Simulation summary

When an adlayer of TiCp on Al-terminated γ-TiAl(110) (1.83 nm² surface supercell) is calculated with rev-vdW-DF2 (remark: the program warned about an electronic state), the electron work function at a surface coverage of 0.5 nm⁻² is 4.14 eV, the mean net charge per adsorbate from Bader analysis, coverage 0.5 per nm² is 0.47 e, the electron work function at a surface coverage of 1.1 nm⁻² is 4.08 eV, the mean net charge per adsorbate from Bader analysis, coverage 1.1 per nm² is 0.45 e, the electron work function at a surface coverage of 1.6 nm⁻² is 3.98 eV and the mean net charge per adsorbate from Bader analysis, coverage 1.6 per nm² is 0.42 e.
We ran DFT-r2SCAN on a free-standing (010) slab, 0.18 nm thick, of platinum silicide (PtSi) (Pnma) (thickness of 1 atomic plane) (remark: this method missed its lab check on elements' work functions; as cut, the layer is separate chains rather than a bonded sheet; partly reconstructed from the ideal cut) and found that its work function Φ is 4.93 eV.
When Ru on Ti(0001) in pseudomorphic registry (3 ML thick) is calculated with r2SCAN+rVV10 (remark: the slab's magnetism may be an artefact), the Φ is 4.69 eV, the shortest interfacial bond length to substrate Ti is 2.47 angstrom, the abs(ms) per atom in the topmost layer, Hirshfeld partitioning is 0.00 Bohr magnetons and the first moment of the top layer's d-projected DOS relative to EF is -1.48 eV.
We ran rev-vdW-DF2 on an adlayer of RuCp on Al-terminated RuAl(100) (1.61 nm² cell) (remark: a forced packing, past saturation) and found that its electron work function at a surface coverage of 5.0 nm⁻² is 4.08 eV and its mean net charge per adsorbate from Bader analysis, coverage 5.0 per nm² is -1.30 e.
We ran r2SCAN+rVV10 on Os on V(100) in pseudomorphic registry (3 ML thick) (remark: the slab's magnetism may be an artefact) and found that its Φ is 5.10 eV, its shortest interfacial bond length to substrate V is 2.52 angstrom, its mean Bader charge per first-layer atom is -0.87 e, its abs(ms) per atom in the topmost layer, Hirshfeld partitioning is 0.78 Bohr magnetons and its first moment of the top layer's d-projected DOS relative to EF is -1.53 eV.
We ran rev-vdW-DF2 on NH2 adsorbed on Ru(10-15) (1.35 nm² surface supercell) (remark: a forced packing, past saturation) and found that its electron work function at a surface coverage of 16.2 nm⁻² is 2.88 eV and its mean net charge per adsorbate from Bader analysis, coverage 16.2 per nm² is -0.35 e.
We ran PBEsol on rescaled r2SCAN geometries on a free-standing (100) slab, 1.79 nm thick, of copper (Cu) (Fm-3m) (10 monolayers) (remark: this method missed its lab check on elements' work functions) and found that its work function Φ is 4.64 eV.
When a free-standing 1.06 nm thick (110) film of IrAl (Pm-3m) (5 atomic layers, with 7.9 H atoms/nm² adsorbed in an ordered layer on the top face) is calculated with PBEsol on rescaled r2SCAN geometries (remark: this method missed its lab check on elements' work functions), the (Φ_top + Φ_bottom)/2 is 5.09 eV.
When a free-standing (111) slab, 1.24 nm thick, of nickel disilicide (NiSi2) (Fm-3m) (atomic layers: 12, termination: Si on Ni (both surfaces), as-cut outer layer spacing: 0.78 Å, adsorbate: H (ordered, top surface), coverage: 8 atoms/nm²) is calculated with RPBE on rescaled r2SCAN geometries (remark: this method missed its lab check on elements' work functions), the (Φ_top + Φ_bottom)/2 is 4.53 eV.
When CHC adsorbed on Al/Rh-terminated RhAl(110) (1.01 nm² surface supercell) is calculated with rev-vdW-DF2, the electron work function at a surface coverage of 4.9 nm⁻² is 4.28 eV, the mean net charge per adsorbate from Bader analysis, coverage 4.9 per nm² is -1.10 e, the electron work function at a surface coverage of 5.9 nm⁻² is 4.16 eV, the mean net charge per adsorbate from Bader analysis, coverage 5.9 per nm² is -1.12 e, the electron work function at a surface coverage of 7.9 nm⁻² is 3.78 eV and the mean net charge per adsorbate from Bader analysis, coverage 7.9 per nm² is -0.77 e.
We ran r2SCAN+rVV10 on one Mo atom on free-standing graphene bearing a double vacancy with 4 rim substitutions alternating between N and O (adatom at its adsorption site, supercell with 70 sheet atoms) and found that its vacuum level on the atom's side minus Fermi level is 3.60 eV.
We ran r2SCAN+rVV10 on a full inhibitor layer of 1-hexyne (bound by BuCCH → C6H9* + ½ H2) on Mo(110) (clean surface) (in-plane cell area 1.54 nm², areal density of 5.9 molecules/nm²) and found that its work function Φ is 3.49 eV.
We ran PBEsol on rescaled r2SCAN geometries on a free-standing (010) slab, 0.83 nm thick, of nickel monosilicide (NiSi) (Pnma) (5 monolayers) (remark: this method missed its lab check on elements' work functions) and found that its work function Φ is 4.88 eV.
When Co on Pd(100) in pseudomorphic registry (film thickness 1 ML) is calculated with r2SCAN+rVV10 (remark: the slab's magnetism may be an artefact), the Φ is 4.29 eV, the shortest interfacial bond length to substrate Pd is 2.56 angstrom, the mean Bader charge per first-layer atom is 0.28 e, the abs(ms) per atom in the topmost layer, Hirshfeld partitioning is 2.18 Bohr magnetons and the first moment of the top layer's d-projected DOS relative to EF is -1.62 eV.
We ran r2SCAN+rVV10 on pseudomorphic Ni on Al(111) (2 monolayers) and found that its Φ is 4.15 eV, its shortest interfacial bond length to substrate Al is 2.42 angstrom, its abs(ms) per atom in the topmost layer, Hirshfeld partitioning is 1.05 Bohr magnetons and its first moment of the top layer's d-projected DOS relative to EF is -1.81 eV.
We ran rev-vdW-DF2 on an adlayer of atomic Ru on Ru/Si-terminated CsCl-type RuSi(110) (0.97 nm² surface supercell) (remark: the program warned about an electronic state) and found that its electron work function at a surface coverage of 16.5 nm⁻² is 5.37 eV and its mean net charge per adsorbate from Bader analysis, coverage 16.5 per nm² is -0.17 e.